With PBEsol, we obtain for ordered Hf₀.₅Zr₀.₅GeO₄ (Cm) a formation energy of -2.56 eV/atom. With MS1, we obtain for SrMg2Ti2O7 (Imm2) (at 8 GPa) a V/N of 10.6 A^3/atom. With SOGGA, we obtain for Co1 Si1 Y1 (P4/nmm) a V/N of 16.7 A^3/atom. Calculations on Cs3 S2 Se2 Ta1 (Fmm2) with r²SCAN+D3(BJ) (remark: doubtful: it includes the strain energy of another functional's geometry) yield a formation energy of -1.46 eV/atom. With HSE06, we obtain for Cs1 F6 Hg1 Y1 (P312) (+2% uniaxial strain along [0001], other dimensions held) a theoretical smallest direct gap of 5.424 eV. With PBEsol, we obtain for F6 Hg1 K1 Na1 (P312) a V/N of 18.1 A^3/atom. Calculations on Zr4PtAg (P4/mmm) with PBEsol yield a bulk modulus B_0 of 130 GPa. With MACE-MPA-0 (machine-learned potential), we obtain for ordered CdS₀.₂₅Se₀.₂₅Te₀.₅ (I4̄2m) a bulk modulus B_0 of 39 GPa. With PBEsol, we obtain for SnPb5S2Se4 (C2/m) (remark: doubtful: the cell and its end members may not have kept one structure) an E_mix (ref. Pb₃SSe₂ and Sn₃SSe₂, both Immm) of 4.419 meV atom⁻¹. Calculations on Ga1 In1 S3 (P2₁/m) with LDA yield an effective mass of electrons of 0.38 m_0. With HSE06, we obtain for L12 Mn3Ge (Pm-3m) (-2% biaxial strain in the (001) plane) (remark: doubtful) a strain energy per atom of 5.233 meV atom⁻¹ and a direction-averaged in-plane stress σ_ip (positive for tension) of -2.421 GPa. With r2SCAN, we obtain for C1 Mg1 Sn1 Ti2 (P4/mmm) a cell parameter a of 4.257 angstrom, a unit-cell parameter c of 4.315 angstrom, a calculated density of 5.325 g/cm³, an average nearest-neighbor distance of 2.311 angstrom and a mean nearest-neighbour (NN) distance of titanium for a coordination number of 2 of 2.128 angstrom. With r2SCAN, we obtain for Au5 Sc1 (P4/mmm) a bulk resistivity at room temperature of 15.4 μΩ cm. Calculations on spinel CdRh₂O₄ with r2SCAN (remark: without LO-TO splitting) yield a top zone-centre optical mode of 623 1/cm. With SCAN+rVV10, we obtain for CdIn2Se2Te2 (C2) a harmonic mean of the directional hole effective masses of 0.215 m_0. Calculations on Ge1 Ru2 Zr1 (Fm3̄m) with HSE06 yield a theoretical smallest direct gap of 0.717 eV. Calculations on BaZrWO6 (P312) with r2SCAN (remark: without LO-TO splitting) yield a top zone-centre optical mode of 789 1/cm. Calculations on N8 Si1 Zr5 (R3̄m) with r2SCAN (remark: doubtful) yield a harmonic mean of the directional hole effective masses of 0.618 m_0. With r2SCAN, we obtain for Cu1 H2 Hf2 (I4/mmm) a ρ_0 × λ (∥ c) of 11.46 10⁻¹⁶ Ω m². With HSE06, we obtain for Au1 Sn2 Zr1 (P4/mmm) a formation energy of -0.34 eV/atom. With r2SCAN, we obtain for Nb5 Ni1 (Cmmm) (-1% biaxial strain in the (001) plane) a N(E) within ~0.2 eV of E_F of 0.934 states/eV per atom, a strain energy per atom of 2.927 meV atom⁻¹ and a direction-averaged in-plane stress σ_ip (positive for tension) of -2.712 GPa. Calculations on LaZnGa2 (R-3m) (on the lattice of LaAuGa2) with HSE03 yield a theoretical band gap of 0.00 eV. Calculations on C3 Pb1 Si3 Sn1 (Pm) with HSE06 yield an aggregate shear-wave velocity V_S of 2.226 km s⁻¹ and a θ_D from elastic constants of 293.5 K. Calculations on Nb2Ni (Fmmm) with PBEsol yield a calculated density of 8.985 g/cm³, an average nearest-neighbor distance of 2.593 angstrom, a cell parameter a of 3.526 angstrom, a cell length b of 4.166 angstrom, a unit-cell parameter c of 12.31 angstrom and a mean Ni-site bond distance (CN = 12) of 2.714 angstrom. Calculations on LaAsO4 (I41/amd) (on the lattice of InAsO4) with r2SCAN yield a lowest zone-center optical phonon frequency (negative if imaginary) of -205.6 1/cm, a ⟨ε_∞⟩ of 3.562, a polarization-averaged long-wavelength refractive index of 1.887 and a Δn (n_e − n_o) of 0.038. Calculations on Ce1 Ge1 Li1 (P6₃/mmc) with PET-OMat-S (machine-learned potential) yield a V/N of 21.8 A^3/atom. With LDA, we obtain for ordered AlP₀.₆Sb₀.₄ (I4̄m2) (remark: doubtful: it includes the strain energy of another functional's geometry) a formation energy of -0.36 eV/atom. Calculations on Ga1 In2 N3 (Pm) with GFN1-xTB (tight binding) yield a V/N of 15.6 A^3/atom. Calculations on C1 N3 Ru1 Ta3 (Pm) with r2SCAN yield a mean Ta-site bond distance (CN = 6) of 2.212 angstrom. With HSE06, we obtain for La6 Mo1 S12 (R3̄) a theoretical band gap of 1.02 eV. Calculations on ordered Sn₀.₂Ge₀.₁Si₀.₇ (Imm2) with r2SCAN yield a lowest zone-center optical phonon frequency (negative if imaginary) of 58.77 1/cm, an average lattice thermal conductivity at 300 K of 34.61 W/m-K and an average lattice thermal conductivity of the isotopically pure crystal at 300 K of 38.00 W/m-K. With BLYP, we obtain for N3 Y2 Zr1 (P3̄m1) a N(E) within ~0.2 eV of E_F of 0.204 states/eV per atom.